Simulation summary

InAlSe2 (indium aluminum selenide) in R3m, neutral V_Se (site 2 of 2), 28-atom supercell, referenced to the pure elements / SCAN+rVV10 (remark: doubtful: it includes the strain energy of another functional's geometry) / defect formation enthalpy ΔHf: 2.32 eV
In3Ga2Al2P7 (indium gallium aluminum phosphide) in R3m, neutral V_P (site 5 of 7), 42-atom supercell, referenced to the pure elements / vdW-DF2 (remark: doubtful: it includes the strain energy of another functional's geometry) / defect formation enthalpy ΔHf: 2.13 eV